DFT results

According to HSE06, arsenic at the aluminum position (AsAl) in GaAlSb₂ (#115) (an ordered alloy) (remark: spin-orbit coupling matters here, and is left out) has a transition level above valence band (+1/0) of 0.60 eV and a transition level below conduction band (+1/0) of 0.49 eV. At the r2SCAN with HSE06 band edges level, interstitial B in ZrSiO4 (I41/amd) (remark: a lower state may be missing; a charge may not be stable; the host's gap may be too narrow) shows a transition level above valence band (-1/-2) of 5.39 eV, a transition level below conduction band (-1/-2) of 1.06 eV, a transition level above valence band (-2/-3) of 5.56 eV and a transition level below conduction band (-2/-3) of 0.89 eV. According to DD-r2SCAN, a vacancy–gallium defect pair (VO–GaMg) in magnesium oxide (in its lowest form at each charge) (remark: not checked against measurements) has a transition level above valence band (+1/0) of 6.95 eV, a pressure coefficient of the transition level's height above the valence band (+1/0) of 35 meV/GPa and a pressure coefficient of the transition level's depth below the conduction band (+1/0) of 30 meV/GPa. According to r2SCAN, interstitially incorporated Ag in amorphous ZrSiO₄ (mean over cells' lowest sites) (remark: not checked against measurements; a learned potential made the glass; a charge between them is left out, as it didn't stay on the guest) has a transition level above valence band (+1/-1) of 3.69 eV. According to r2SCAN, a titanium–hafnium defect pair (TiAl–HfAl) in aluminum nitride (in its lowest form at each charge) (remark: the spin is unsure; not checked against measurements) has a transition level above valence band (0/-1) of 4.36 eV, a pressure coefficient of the transition level's height above the valence band (0/-1) of 14 meV/GPa and a pressure coefficient of the transition level's depth below the conduction band (0/-1) of 28 meV/GPa. At the r2SCAN level, a lithium–titanium defect pair (Liᵢ–Ti_Hf) in m-hafnia (in its lowest form at each charge) (remark: not checked against measurements) shows a transition level above valence band (0/-1) of 4.05 eV, a pressure coefficient of the transition level's height above the valence band (0/-1) of 26 meV/GPa and a pressure coefficient of the transition level's depth below the conduction band (0/-1) of -20 meV/GPa. According to DD-r2SCAN, Y on Al's site next to Zr on Al's site in α-Al2O3 (R-3c) (in its lowest form at each charge) (remark: not checked against measurements) has a transition level above valence band (+1/0) of 7.11 eV, a pressure coefficient of the transition level's height above the valence band (+1/0) of 15 meV/GPa and a pressure coefficient of the transition level's depth below the conduction band (+1/0) of 35 meV/GPa. According to r2SCAN, a vacancy–vacancy defect pair (VSi–VO) in α-quartz silica (in its lowest form at each charge) (remark: not checked against measurements) has a transition level above valence band (0/-1) of 2.59 eV.